- TaRuCoMg (F-43m): DFT-PBEsol (remark: doubtful) electron-phonon coupling parameter 0.046, electronic mean free path at T = 300 K 37.84 nm
- Re4S4Te3Se (R3m), +0.5% biaxial strain in the (0001) plane: rMS-RPBEl energy relative to the unstrained structure 0.505 meV atom⁻¹, mean in-plane normal stress in the tension-positive convention 0.822 GPa
- MoSeTe (R3m): r²SCAN+rVV10 direction-averaged hole mass mh (harmonic mean) 1.083 m0
- Cs2HgGeCl6 (Fm-3m): WC direction-averaged hole mass mh (harmonic mean) 0.466 m0
- InAl4P5 (I-4): DFT-HSE06 calculated minimum direct energy gap 2.822 eV
- LuTaO4 (I-4m2): DFT (LDA) (remark: doubtful) electron band mass 0.47 m0
- HfPdCuIn (F-43m), +1.5% biaxial strain in the (110) plane: DFT-HSE06 lowest optical phonon frequency at Γ (imaginary shown as negative) 99.30 cm^-1
- BaSrHf2O6 (Imm2): DFT-r2SCAN calculated minimum direct energy gap 4.532 eV